Formula, Functional, Remark, Result
cyclo[CH2CH2CH2CH2CH]* → cyclo[CH2CH2CH2CHCH]* + H* on the Al-terminated (100) surface of NiAl, RPBE//rev-vdW-DF2, -, forward activation barrier from the adsorbed reactant 0.99 eV
CH2CF2(ads) → CHCF2(ads) + H(ads) on the Rh(100) surface, optB88-vdW//rev-vdW-DF2, the same calculation in rev-vdW-DF2 missed its lab check, forward activation barrier from the adsorbed reactant 0.58 eV; transition-state energy referenced to the vapour-phase reactant -0.83 eV